{"compound": "barium manganese nitride BaMnN2", "space_group": "Cmce, no. 64", "method": "PBEsol+DMFT at 600 K", "magnetic ions' share of the states at the poorer edge of the gap by DMFT, taken as 0 if there is no gap or a wide band sets it [%]": 0.0}
{"compound": "Hf5Al3C", "space_group": "P63/mcm", "method": "r2SCAN", "net moment [μB/atom]": 0.00}
{"compound": "RbBS2", "space_group": "R-3c", "method": "r2SCAN", "energy of formation [eV/atom]": -1.02}
{"compound": "Cs3IO2(IO3)2", "space_group": "Cm", "method": "r2SCAN+rVV10", "density [g/cm³]": 5.17, "energy above competing phases [meV/atom]": 74, "cohesive energy [eV/atom]": 3.16}